rubidium dysprosium double sulfate (RbDy(SO$_4$)$_2$) (Pnna, orthorhombic), temperature: 300 K by r²SCAN → median group speed of heat-carrying modes in the direction of poorest heat conduction 1.2 km/s, median phonon scattering time for heat-carrying modes in the direction of poorest heat conduction 10 ps
Tm(SeO$_3$)Cl (Pnma, orthorhombic), temperature: 600 K by r²SCAN → median speed of heat-carrying phonons along the highest-κ direction 2.1 km/s, median lifetime of phonons carrying heat along the best-conducting direction 2.5 ps
beta-copper(II) orthovanadate, temperature: 300 K by r²SCAN → median speed of heat-carrying phonons along the highest-κ direction 2.8 km/s, median lifetime of phonons carrying heat along the best-conducting direction 16 ps
Na$_2$ZnPt$_2$O$_6$ (C2/m, monoclinic), temperature: 300 K by r²SCAN → median speed of heat-carrying phonons along the highest-κ direction 2.7 km/s, median lifetime of phonons carrying heat along the best-conducting direction 8.3 ps
NaGdSe$_2$ (R$\bar{3}$m, rhombohedral), temperature: 600 K by r2SCAN+rVV10 → median speed of heat-carrying phonons along the highest-κ direction 1.4 km/s, median lifetime of phonons carrying heat along the best-conducting direction 5.5 ps
Sr$_3$Pt$_2$O$_6$ (C2/c, monoclinic), temperature: 600 K by r²SCAN → median speed of heat-carrying phonons along the highest-κ direction 1.8 km/s, median lifetime of phonons carrying heat along the best-conducting direction 4.2 ps
Na$_2$PdO$_3$ (C2/m, monoclinic), temperature: 600 K by r²SCAN → median speed of heat-carrying phonons along the highest-κ direction 2.7 km/s, median lifetime of phonons carrying heat along the best-conducting direction 3.7 ps
rubidium metaarsenite (RbAsO$_2$) (Pbcm, orthorhombic), temperature: 300 K by r²SCAN → median speed of heat-carrying phonons along the highest-κ direction 2.4 km/s, median lifetime of phonons carrying heat along the best-conducting direction 3.6 ps
Sr$_2$BiGaSe$_5$ (Cmc2$_1$, orthorhombic), temperature: 600 K by r2SCAN+rVV10 → median speed of heat-carrying phonons along the highest-κ direction 1.2 km/s, median lifetime of phonons carrying heat along the best-conducting direction 3.2 ps
h-boron nitride, temperature: 300 K by r2SCAN+rVV10 → median group speed of heat-carrying modes in the direction of poorest heat conduction 2.4 km/s, median phonon scattering time for heat-carrying modes in the direction of poorest heat conduction 7.5 ps
β-lead monoxide (Pbcm, orthorhombic), temperature: 300 K by r2SCAN+rVV10 → median speed of heat-carrying phonons along the highest-κ direction 1.6 km/s, median lifetime of phonons carrying heat along the best-conducting direction 8.5 ps
Al5As3Se3 (Pmm2), at 300 K by r²SCAN → median speed of heat-carrying phonons along the highest-κ direction 2.0 km/s, median lifetime of phonons carrying heat along the best-conducting direction 31 ps
ErAsSe (Pnma, orthorhombic), temperature: 300 K by r²SCAN → median group speed of heat-carrying modes in the direction of poorest heat conduction 1.5 km/s, median phonon scattering time for heat-carrying modes in the direction of poorest heat conduction 12 ps
RhTe6I3 (R-3c), at 300 K by r2SCAN+rVV10 → median group speed of heat-carrying modes in the direction of poorest heat conduction 0.86 km/s, median phonon scattering time for heat-carrying modes in the direction of poorest heat conduction 21 ps
K$_2$AgAuTe$_2$ (P$\bar{6}$m2, hexagonal), temperature: 300 K by r2SCAN+rVV10 → median speed of heat-carrying phonons along the highest-κ direction 1.5 km/s, median lifetime of phonons carrying heat along the best-conducting direction 11 ps
PdAuF$_5$ (P$\bar{1}$, triclinic), temperature: 300 K by r²SCAN → median speed of heat-carrying phonons along the highest-κ direction 1.8 km/s, median lifetime of phonons carrying heat along the best-conducting direction 4.7 ps